First-principles data

| Crystal | Space group | Method | Result |
|---|---|---|---|
| Ir8LaCa3 | P3m1 | DFT (r2SCAN) | number of 5d electrons per lanthanum atom in filled states 2.4; DOS-weighted average of E − EF over occupied La 5d states -3.01 eV; number of 4f electrons per lanthanum atom in filled states 0.3; DOS-weighted average of E − EF over occupied La 4f states -2.01 eV; number of 5d electrons per iridium atom in filled states 8.1; DOS-weighted average of E − EF over occupied Ir 5d states -2.85 eV |
| In2Au2Sr | P4/nmm | DFT (r2SCAN) | absorption cross section per particle volume (C_abs/V) for a small sphere immersed in water, 400 to 700 nm 28 μm²/μm³; absorption cross section per particle volume (C_abs/V) for a small sphere immersed in water, 700 to 1350 nm 4.5 μm²/μm³ |
| Al3PtLa2CaGe2 | Amm2 | DFT (r2SCAN) | G-modulus 40.0 GPa; elastic modulus (E) 102 GPa; ν 0.27; density 6.21 g/cm^3; K 73.2 GPa; universal elastic anisotropy (AU) 2.7 |
| Ta2Ti4C5 | C2/m | DFT (r2SCAN) | number of 3d electrons per titanium atom in filled states 2.8; DOS-weighted average of E − EF over occupied Ti 3d states -3.01 eV; number of 5d electrons per tantalum atom in filled states 3.8; number of 2p electrons per carbon atom in filled states 3.4; DOS-weighted average of E − EF over occupied C 2p states -3.89 eV |
| ordered Mg0.5Zn1.5Cu | P63/mmc | DFT (r2SCAN) | ρλ along the worst axis 12.6 ×10⁻¹⁶ Ω m² |
| ZnIrCoFe | F-43m | DFT (r2SCAN) | saturation magnetisation μ_0M_s 1.13 T; spin polarization at the Fermi level -57 % |
| KTeO2F | P21/c | DFT (r2SCAN) | formation energy -1.83 eV atom⁻¹ |
| PdPb2Br6 | P21/c | r2SCAN+rVV10 | n-type DOS effective mass 4.5 mₑ; effective density of states for electrons at T = 300 K 2.4e+20 per cm³; energy distance from the lowest conduction band to the next 0.00 eV; effective hole mass 4.1 mₑ; m*_DOS,h 6.7 mₑ; hole effective density of states (Nv) at 300 K 4.4e+20 per cm³ |